Simulation summary

At the PBEsol+SOC level, MnNiSn in F-43m shows a net magnetic moment of 1.07 μB/atom.

According to PET-MAD-S 1.6 (machine-learned potential), MgGaAlSe3Te in P1 (remark: without LO-TO splitting) has a highest zone-center phonon frequency of 353 cm-1.

At the rMS-RPBEl level, Co2PtPdNi4 intermetallic in Pmm2 shows a net magnetic moment of 0.95 μB/atom.

According to mBEEF, W2N in P42/mnm has a density of states within about 0.2 eV of the Fermi level of 0.599 states/eV per atom.